Computed values

tetragonal Ba₃SrTi₄O₁₀ [#139] by HSE06 → average DOS within approximately ±0.4 eV of the Fermi level 0.188 states/eV per atom, spin polarization near EF 44.96 %, highest spin moment of any atom 0.194 Bohr magnetons
orthorhombic MnFeCo₆ [#65] by PBEsol (remark: doubtful) → average DOS within approximately ±0.4 eV of the Fermi level 1.435 states/eV per atom, spin polarization near EF -21.98 %, highest spin moment of any atom 1.873 Bohr magnetons
hexagonal AlGa₅N₅As [#187] by LDA → average DOS within approximately ±0.4 eV of the Fermi level 0.123 states/eV per atom
triclinic HfNbTaTiC₄ [#2], -2.4% (100) biaxial strain by LDA → average DOS within approximately ±0.4 eV of the Fermi level 0.289 states/eV per atom
orthorhombic Sc₆Ru₃Ir₂ [#71] by SOGGA → average DOS within approximately ±0.4 eV of the Fermi level 0.570 states/eV per atom
Hf3NbS8 [R-3m] by TASK → average DOS within approximately ±0.4 eV of the Fermi level 0.313 states/eV per atom
orthorhombic Mo₂InGaO₈ [#44], +4.5% [001]/[010] shear strain by r²SCAN → average DOS within approximately ±0.4 eV of the Fermi level 0.235 states/eV per atom, spin polarization near EF 79.17 %, highest spin moment of any atom 1.227 Bohr magnetons, energy relative to the unstrained structure 7.670 meV per atom, stress in shear 4.826 GPa
tetragonal HfFeRhIn [#129] by r²SCAN → average DOS within approximately ±0.4 eV of the Fermi level 0.238 states/eV per atom, energy relative to the F4̄3m ordering -22.09 meV per atom
monoclinic Ta₅Nb₃N₆ [#12] by PBEsol → average DOS within approximately ±0.4 eV of the Fermi level 0.352 states/eV per atom, VRH shear modulus G 156.4 GPa, isotropic Young's modulus in the Voigt–Reuss–Hill (VRH) scheme 403.7 GPa, Poisson's ratio νH in the Hill approximation 0.290, polycrystalline P-wave velocity 6.396 km s⁻¹, speed of sound (shear waves, polycrystal) 3.477 km s⁻¹
orthorhombic Pd₅Ni₄ [#71], (100)-layered antiferromagnetic order by PBEsol → average DOS within approximately ±0.4 eV of the Fermi level 1.816 states/eV per atom, highest spin moment of any atom 0.615 Bohr magnetons, ΔE relative to the ferromagnetic (FM) start 59.92 meV per Ni atom
orthorhombic MoAsP [#29], +2% (001) biaxial strain by r²SCAN → average DOS within approximately ±0.4 eV of the Fermi level 0.246 states/eV per atom, energy relative to the unstrained structure 12.76 meV per atom, mean biaxial stress (tension positive) 6.234 GPa
Ru6Al4SiGe [C2/m], +0.5% uniaxial strain along [100] by r²SCAN → average DOS within approximately ±0.4 eV of the Fermi level 0.542 states/eV per atom, energy relative to the unstrained structure 0.318 meV per atom, axial stress under uniaxial loading (tensile positive) 1.615 GPa
tetragonal Pt₆AlIn [#139] by optB88-vdW → average DOS within approximately ±0.4 eV of the Fermi level 0.639 states/eV per atom
tetragonal MnH₂ (manganese dihydride) [#139], external pressure of 10 GPa by PBEsol+SOC (remark: not the ground state) → average DOS within approximately ±0.4 eV of the Fermi level 0.830 states/eV per atom, highest spin moment of any atom 0.003 Bohr magnetons
monoclinic Cd₆SnS₃Se₄ [#8] by LDA → average DOS within approximately ±0.4 eV of the Fermi level 0.095 states/eV per atom
cubic Ni₂AuIn [#225] by LAK → average DOS within approximately ±0.4 eV of the Fermi level 0.590 states/eV per atom